Relaxed structures from a DFT study of Sb on As's site at the As core of the 90° Shockley partial in GaAs (F-43m)

They can include metastable forms and reference structures, such as a clean host or a free molecule. Learned potentials proposed many of the starting structures, and made any amorphous part.

The defect in the dipole's cell (As287Ga288Sb), relaxed in r2SCAN:
576
Lattice="19.6274 -19.6999 0.0151 21.968 19.6999 -0.0305 0 0 16.0337" pbc="T T T"
As 20.43 -16.824 0.01
Ga 22.723 -15.997 0.01
As 15.681 -13.528 0.01
As 22.623 -13.54 0.007
Ga 18.003 -12.708 0.011
As 10.987 -10.247 0.021
As 17.971 -10.249 0.008
Ga 20.291 -9.435 0.006
As 20.326 -6.976 0.006
As 27.201 -6.993 0
Ga 22.643 -6.155 0.002
Ga 29.503 -6.203 0.019
Ga 8.602 -6.111 0.016
Ga 15.707 -6.139 0
As 8.508 -3.655 0.016
As 22.765 -3.695 0
As 29.561 -3.745 0.012
Ga 3.812 -2.861 0.014
Ga 18.193 -2.87 -0.001
Ga 25.084 -2.868 -0.007
As 18.535 -0.428 0
Ga 1.104 0.418 0.021
As 35.444 2.83 0.004
As 21.142 2.863 -0.005
Ga 16.639 3.748 -0.002
Ga 37.757 3.715 -0.012
As 30.604 6.109 0.03
As 16.708 6.184 0.004
Ga 19.003 6.988 -0.006
Ga 25.916 6.975 0.004
Ga 32.941 6.964 -0.001
As 12.129 9.408 -0.013
As 18.989 9.439 -0.018
As 25.985 9.439 -0.021
Ga 14.423 10.203 0.025
Ga 28.302 10.264 -0.004
As 28.254 12.73 -0.007
Ga 16.683 13.465 -0.012
Ga 23.585 13.546 -0.016
As 23.473 16.002 -0.022
Ga 18.845 16.804 -0.021
As 3.446 -0.412 0.078
Ga 7.91 0.401 0.056
Ga 30.587 3.623 0.085
As 14.401 12.643 0.067
Ga 31.87 -3.016 0.215
Ga 13.888 0.616 0.268
As 32.427 -0.626 0.724
Ga 11.644 0.608 1.302
As 34.721 -0.614 1.742
Ga 12.182 -6.048 1.943
As 12.243 -3.567 1.852
As 28.79 -0.475 1.948
Ga 24.329 0.42 1.932
As 10.969 2.929 1.894
Ga 8.703 7.007 1.944
As 16.981 -16.813 2.011
Ga 19.287 -15.983 2.015
As 19.171 -13.532 2.012
As 26.045 -13.508 1.988
Ga 14.474 -12.74 2.016
Ga 21.477 -12.715 2.009
As 14.47 -10.259 2.009
As 21.44 -10.261 2.007
As 28.303 -10.261 1.988
Ga 30.611 -9.511 2.001
Ga 9.824 -9.384 2.03
Ga 16.805 -9.431 2.014
Ga 23.742 -9.435 2.006
As 30.604 -7.083 2.008
As 16.843 -6.964 2.019
As 23.77 -6.983 2.005
As 9.833 -6.893 2.016
Ga 19.18 -6.153 2.012
Ga 26.074 -6.178 2.001
As 5.036 -3.651 2.026
As 19.308 -3.693 2.016
As 26.167 -3.721 1.998
Ga 35.103 -3.034 2.008
Ga 21.644 -2.861 2.001
Ga 28.469 -2.933 2.013
Ga 14.685 -2.812 1.978
As 21.974 -0.413 1.984
Ga 17.496 0.399 2.031
Ga 39.27 0.435 1.971
As 4.238 2.872 1.999
As 17.704 2.853 2.003
As 24.638 2.866 1.987
Ga 34.155 3.579 2.008
Ga 20.003 3.672 2.003
Ga 27.009 3.668 1.997
Ga 6.492 3.752 1.96
Ga 13.211 3.817 1.968
As 20.104 6.118 2.003
As 27.093 6.138 2
As 34.102 6.079 1.995
As 13.269 6.236 2.001
Ga 22.432 6.853 2.001
Ga 29.441 6.95 2.041
Ga 15.573 6.982 2.01
As 15.577 9.419 2.025
Sb 22.475 9.446 2.001
As 29.472 9.436 2.014
Ga 17.866 10.244 2.007
Ga 24.917 10.317 2.001
As 17.826 12.691 2.006
As 24.786 12.764 1.995
Ga 20.108 13.527 1.996
Ga 27.098 13.595 2.001
As 20.001 15.981 1.984
Ga 22.283 16.818 1.98
As 21.955 19.275 1.985
Ga 32.888 -6.304 2.115
Ga 7.356 -2.78 2.063
As 15.207 -0.404 2.06
Ga 4.65 0.425 2.065
As 31.708 2.774 2.138
As 32.853 -3.872 2.239
As 7.036 -0.33 2.202
Ga 31.033 0.399 2.454
As 11.755 -0.36 3.633
Ga 11.195 -2.748 3.913
As 38.072 -0.425 3.913
Ga 27.646 0.405 3.903
Ga 35.689 0.419 3.879
Ga 9.858 3.799 3.924
As 9.845 6.231 3.941
As 20.439 -16.822 4.017
Ga 22.732 -15.995 4.021
As 15.677 -13.54 4.015
As 22.619 -13.545 4.014
Ga 18.001 -12.717 4.014
Ga 24.91 -12.724 4.007
As 10.988 -10.257 4.027
As 17.973 -10.259 4.013
As 24.864 -10.278 4.007
Ga 27.159 -9.482 3.997
Ga 13.31 -9.384 4.005
Ga 20.292 -9.442 4.011
As 20.329 -6.984 4.01
As 27.158 -7.048 4.005
As 13.327 -6.896 3.983
Ga 29.466 -6.336 4.011
Ga 22.642 -6.156 4.007
Ga 15.684 -6.108 4.021
Ga 8.68 -5.995 4.029
As 29.459 -3.92 4
As 36.233 -3.766 4.032
As 22.761 -3.701 4.003
As 15.781 -3.643 4.03
As 8.705 -3.488 4.031
Ga 3.786 -2.873 4.018
Ga 18.163 -2.851 4.018
Ga 25.075 -2.88 3.998
As 3.443 -0.419 4.017
As 25.349 -0.427 3.974
Ga 1.126 0.423 3.994
Ga 14.054 0.394 4.047
Ga 20.874 0.415 4.024
As 28.15 2.829 4.024
As 14.283 2.868 3.957
As 21.155 2.864 4.003
As 35.415 2.861 3.996
As 7.574 2.999 3.99
Ga 16.578 3.68 4.002
Ga 23.495 3.677 4.009
Ga 37.754 3.703 3.978
As 16.679 6.136 4.012
As 23.607 6.13 4.018
Ga 32.943 6.95 4.008
Ga 12.135 7.014 4.002
Ga 18.979 6.958 4.01
Ga 25.931 6.986 4
As 12.124 9.442 4.009
As 18.975 9.414 4.027
As 26.009 9.46 4.02
Ga 14.432 10.192 4.037
Ga 28.33 10.305 4.024
As 21.258 12.74 4.02
As 28.315 12.791 4
Ga 16.684 13.483 4.021
Ga 23.575 13.534 4
As 23.456 15.989 3.987
Ga 18.847 16.824 3.98
As 18.525 -0.41 4.075
Ga 30.57 3.615 4.132
As 30.599 6.101 4.073
Ga 21.243 10.297 4.112
As 14.419 12.622 4.079
Ga 31.668 -3.044 4.242
Ga 8.071 0.611 4.29
As 31.153 -0.639 4.77
Ga 10.309 0.598 5.327
As 28.851 -0.623 5.762
As 34.775 -0.477 5.927
Ga 39.248 0.423 5.928
As 10.94 2.921 5.905
As 16.958 -16.821 6.016
Ga 19.272 -15.995 6.02
As 19.161 -13.54 6.021
As 26.043 -13.506 6.025
Ga 14.511 -12.698 6.019
Ga 21.47 -12.724 6.02
As 21.432 -10.269 6.018
As 28.305 -10.263 6.001
As 14.489 -10.231 6.006
Ga 30.605 -9.486 6.029
Ga 9.832 -9.388 6.035
Ga 16.82 -9.422 6.015
Ga 23.732 -9.446 6.009
As 30.601 -7.056 6.038
As 16.857 -6.963 6.01
As 23.755 -6.997 6.013
As 9.834 -6.898 6.03
Ga 19.19 -6.153 6.013
Ga 26.06 -6.207 6.01
Ga 12.18 -6.049 6.008
As 26.128 -3.761 6.011
As 5 -3.697 6.014
As 19.319 -3.698 6.009
As 12.232 -3.562 6.005
Ga 28.425 -3.028 5.985
Ga 21.654 -2.868 6.01
Ga 35.076 -2.941 6.018
Ga 7.308 -2.809 6.013
As 21.99 -0.422 6.019
Ga 24.31 0.424 6.003
As 4.233 2.877 6.013
As 17.695 2.863 6.011
As 24.628 2.865 6.019
Ga 13.23 3.71 5.97
Ga 20.013 3.683 6.003
Ga 26.979 3.697 6.003
Ga 34.234 3.695 6.037
Ga 6.498 3.754 6.019
As 20.121 6.144 6.011
As 13.253 6.159 5.991
As 27.081 6.16 6.015
As 34.156 6.157 6.011
Ga 8.708 6.998 5.962
Ga 15.55 6.955 6.018
Ga 22.43 6.973 6.004
As 15.552 9.398 6.047
As 22.467 9.435 6.04
As 29.477 9.452 6.033
Ga 17.838 10.221 6.025
Ga 24.785 10.263 6.005
As 17.833 12.669 6.014
As 24.753 12.72 6.001
Ga 27.071 13.549 5.996
Ga 20.104 13.555 6.016
As 19.997 16.006 5.997
Ga 22.286 16.83 5.99
As 21.973 19.289 5.964
Ga 32.895 -6.292 6.092
Ga 14.643 -2.78 6.056
As 6.749 -0.4 6.093
Ga 4.469 0.414 6.055
Ga 17.326 0.418 6.071
Ga 29.425 6.975 6.051
As 32.865 -3.857 6.172
As 14.933 -0.331 6.197
As 31.909 2.827 6.151
Ga 32.548 0.445 6.459
As 10.198 -0.388 7.636
Ga 10.816 -2.774 7.912
As 25.512 -0.431 7.942
Ga 27.901 0.416 7.898
Ga 35.925 0.397 7.883
Ga 9.872 3.767 7.925
As 20.43 -16.824 8.027
Ga 22.722 -15.997 8.027
As 15.681 -13.528 8.027
As 22.623 -13.54 8.024
Ga 18.004 -12.708 8.028
Ga 24.905 -12.682 8.016
As 10.991 -10.248 8.042
As 17.972 -10.248 8.024
As 24.876 -10.239 8.015
Ga 13.322 -9.412 8.016
Ga 20.292 -9.435 8.022
Ga 27.179 -9.442 8.004
As 20.326 -6.976 8.023
As 27.2 -6.994 8.015
As 13.359 -6.94 7.991
Ga 22.643 -6.155 8.019
Ga 29.502 -6.203 8.035
Ga 8.599 -6.113 8.034
Ga 15.708 -6.137 8.017
As 36.223 -3.791 8.006
As 8.504 -3.658 8.033
As 15.835 -3.682 8.012
As 22.766 -3.696 8.018
As 29.56 -3.745 8.028
Ga 3.809 -2.865 8.031
Ga 18.194 -2.868 8.017
Ga 25.086 -2.871 8.012
As 18.536 -0.424 8.017
As 38.221 -0.426 7.967
Ga 1.103 0.417 8.038
Ga 20.856 0.42 8.001
As 35.444 2.832 8.02
As 7.628 2.877 7.999
As 21.143 2.869 8.013
As 28.188 2.856 7.984
As 14.36 2.999 8.007
Ga 16.642 3.75 8.016
Ga 23.474 3.704 8.011
Ga 37.757 3.716 8.004
As 30.605 6.107 8.049
As 9.838 6.201 7.961
As 16.709 6.185 8.022
As 23.583 6.16 8.014
Ga 12.135 6.976 7.993
Ga 19.001 6.992 8.016
Ga 25.912 6.977 8.018
Ga 32.942 6.963 8.017
As 12.121 9.407 8.006
As 19.017 9.439 8.021
As 25.95 9.439 8.015
Ga 14.413 10.204 8.048
Ga 21.316 10.266 8.028
Ga 28.277 10.264 8.028
As 21.275 12.723 8.009
As 28.249 12.727 8.011
Ga 16.68 13.467 8.009
Ga 23.579 13.546 8.006
As 23.47 16.001 7.995
Ga 18.841 16.812 8.002
As 3.444 -0.415 8.094
Ga 7.908 0.397 8.074
Ga 30.588 3.622 8.103
As 14.397 12.644 8.086
Ga 31.869 -3.015 8.231
Ga 13.889 0.617 8.285
As 32.426 -0.625 8.74
Ga 11.645 0.607 9.318
As 34.719 -0.612 9.758
As 12.244 -3.566 9.868
Ga 24.329 0.422 9.948
As 10.97 2.928 9.911
As 16.981 -16.809 10.028
Ga 19.288 -15.982 10.032
As 19.171 -13.531 10.029
As 26.043 -13.509 10.005
Ga 14.475 -12.74 10.033
Ga 21.477 -12.715 10.026
As 14.474 -10.259 10.026
As 21.44 -10.261 10.024
As 28.297 -10.263 10.005
Ga 30.603 -9.511 10.018
Ga 9.822 -9.384 10.046
Ga 16.808 -9.431 10.031
Ga 23.741 -9.436 10.023
As 30.6 -7.083 10.024
As 16.844 -6.963 10.035
As 23.77 -6.984 10.022
As 9.832 -6.894 10.033
Ga 19.181 -6.152 10.028
Ga 26.075 -6.181 10.018
Ga 12.183 -6.047 9.96
As 5.024 -3.669 10.043
As 19.309 -3.692 10.033
As 26.169 -3.725 10.015
Ga 35.1 -3.032 10.025
Ga 21.645 -2.86 10.018
Ga 28.47 -2.935 10.03
Ga 14.687 -2.808 9.995
As 28.792 -0.477 9.965
As 21.975 -0.412 10.001
Ga 17.503 0.411 10.048
Ga 39.27 0.44 9.988
As 4.236 2.87 10.015
As 17.717 2.868 10.021
As 24.639 2.87 10.004
Ga 34.156 3.579 10.025
Ga 20.02 3.698 10.02
Ga 27.01 3.671 10.014
Ga 6.491 3.75 9.976
Ga 13.212 3.817 9.985
As 27.09 6.14 10.017
As 34.104 6.078 10.012
As 13.268 6.236 10.018
As 20.127 6.154 10.019
Ga 8.701 7.006 9.961
Ga 15.571 6.983 10.026
Ga 22.436 6.985 10.019
As 15.573 9.419 10.042
As 22.474 9.443 10.018
As 29.467 9.434 10.031
Ga 17.862 10.241 10.024
Ga 24.788 10.273 10.018
As 17.826 12.69 10.023
As 24.76 12.734 10.012
Ga 20.111 13.529 10.013
Ga 27.079 13.571 10.018
As 19.999 15.983 10
Ga 22.28 16.819 9.997
As 21.954 19.276 10.002
Ga 32.883 -6.302 10.132
Ga 7.346 -2.791 10.08
As 15.213 -0.398 10.076
Ga 4.646 0.422 10.082
Ga 29.438 6.947 10.057
As 7.029 -0.339 10.219
As 31.71 2.773 10.155
As 32.85 -3.871 10.256
Ga 31.034 0.399 10.471
As 11.757 -0.361 11.649
Ga 11.194 -2.749 11.929
As 38.069 -0.42 11.928
Ga 27.647 0.404 11.919
Ga 35.687 0.421 11.895
Ga 9.857 3.798 11.939
As 20.439 -16.823 12.034
Ga 22.731 -15.996 12.038
As 15.678 -13.539 12.032
As 22.618 -13.546 12.031
Ga 18.002 -12.716 12.031
Ga 24.909 -12.725 12.024
As 10.991 -10.258 12.04
As 17.975 -10.258 12.03
As 24.863 -10.279 12.025
Ga 27.157 -9.483 12.016
Ga 13.313 -9.383 12.02
Ga 20.293 -9.442 12.028
As 20.33 -6.985 12.027
As 27.157 -7.049 12.023
As 13.328 -6.895 11.999
Ga 29.465 -6.336 12.029
Ga 22.642 -6.157 12.023
Ga 15.685 -6.107 12.037
Ga 8.677 -5.998 12.044
As 29.459 -3.921 12.018
As 36.232 -3.764 12.047
As 22.762 -3.702 12.019
As 15.782 -3.641 12.046
As 8.701 -3.491 12.047
Ga 3.783 -2.877 12.035
Ga 25.077 -2.883 12.013
Ga 18.164 -2.849 12.034
As 3.441 -0.422 12.034
As 25.351 -0.432 11.986
Ga 1.125 0.423 12.011
Ga 20.875 0.419 12.038
As 28.152 2.828 12.04
As 14.285 2.869 11.973
As 21.156 2.87 12.019
As 35.415 2.863 12.013
As 7.573 2.995 12.005
Ga 16.58 3.682 12.018
Ga 23.488 3.7 12.011
Ga 37.754 3.704 11.995
As 16.679 6.138 12.028
As 9.843 6.229 11.957
As 23.597 6.162 12.017
Ga 32.944 6.949 12.024
Ga 12.133 7.014 12.019
Ga 18.977 6.962 12.021
Ga 25.927 6.989 12.018
As 12.117 9.441 12.023
As 19.005 9.415 12.021
As 25.973 9.459 12.017
Ga 14.422 10.193 12.049
Ga 21.304 10.252 12.004
Ga 28.305 10.305 12.025
As 21.266 12.71 12.014
As 28.309 12.788 12.015
Ga 16.681 13.484 12.034
Ga 23.568 13.534 12.011
As 23.453 15.988 12.003
Ga 18.843 16.831 11.991
As 18.526 -0.406 12.091
Ga 14.055 0.395 12.063
Ga 30.572 3.614 12.149
As 30.6 6.1 12.088
As 14.416 12.623 12.094
Ga 31.667 -3.044 12.26
Ga 8.069 0.606 12.304
As 31.154 -0.639 12.788
Ga 10.309 0.597 13.342
As 28.851 -0.623 13.779
As 34.774 -0.477 13.944
Ga 39.247 0.423 13.944
As 10.939 2.92 13.921
As 16.958 -16.821 14.033
Ga 19.272 -15.995 14.037
As 19.161 -13.54 14.039
As 26.043 -13.506 14.042
Ga 14.511 -12.698 14.036
Ga 21.47 -12.724 14.037
As 21.432 -10.269 14.035
As 28.305 -10.264 14.019
As 14.489 -10.231 14.023
Ga 30.605 -9.486 14.047
Ga 9.832 -9.388 14.042
Ga 16.82 -9.422 14.032
Ga 23.732 -9.446 14.027
As 16.857 -6.963 14.026
As 23.755 -6.997 14.03
As 9.834 -6.898 14.044
Ga 19.19 -6.153 14.029
Ga 26.06 -6.207 14.028
Ga 12.18 -6.049 14.023
As 26.128 -3.761 14.028
As 5 -3.697 14.031
As 19.319 -3.698 14.025
As 12.232 -3.562 14.021
Ga 28.425 -3.028 14.003
Ga 21.654 -2.868 14.025
Ga 35.075 -2.941 14.034
Ga 7.308 -2.809 14.031
As 21.99 -0.422 14.032
Ga 24.31 0.424 14.009
As 4.233 2.876 14.03
As 17.695 2.863 14.028
As 24.629 2.865 14.014
Ga 13.229 3.71 13.985
Ga 20.013 3.683 14.021
Ga 26.979 3.697 14.017
Ga 6.498 3.754 14.034
As 20.121 6.143 14.023
As 13.253 6.159 14.006
As 27.08 6.16 14.029
As 34.156 6.157 14.028
Ga 8.708 6.998 13.979
Ga 15.55 6.955 14.033
Ga 22.43 6.972 14.021
As 15.552 9.398 14.047
As 22.467 9.435 13.99
As 29.477 9.452 14.028
Ga 17.839 10.22 14.015
Ga 24.785 10.263 14.02
As 17.833 12.669 14.023
As 24.753 12.72 14.013
Ga 27.071 13.549 14.014
Ga 20.103 13.555 14.004
As 19.997 16.007 13.998
Ga 22.286 16.83 14.006
As 21.973 19.289 13.981
As 30.601 -7.056 14.056
Ga 32.895 -6.292 14.109
Ga 14.644 -2.78 14.073
As 6.749 -0.401 14.111
Ga 4.469 0.414 14.071
Ga 17.326 0.418 14.088
Ga 34.235 3.695 14.055
Ga 29.425 6.975 14.064
As 32.865 -3.857 14.19
As 14.933 -0.331 14.214
As 31.909 2.827 14.169
Ga 32.549 0.445 14.477
As 10.2 -0.387 15.652
Ga 10.819 -2.773 15.928
Ga 27.9 0.417 15.914
Ga 35.927 0.395 15.899
Ga 9.873 3.769 15.941
Ga 21.257 10.313 15.921
Ga 24.906 -12.682 16.033
As 24.877 -10.238 16.033
Ga 13.319 -9.412 16.031
Ga 27.181 -9.441 16.022
As 13.358 -6.94 16.007
As 36.225 -3.793 16.021
As 15.833 -3.684 16.028
As 25.509 -0.426 15.955
As 38.223 -0.432 15.982
Ga 20.855 0.416 16.016
As 7.629 2.88 16.014
As 28.187 2.857 15.999
As 14.357 2.998 16.023
Ga 23.481 3.68 16.012
As 23.594 6.127 16.013
As 9.84 6.202 15.978
Ga 12.137 6.976 16.009
As 21.266 12.755 16.003
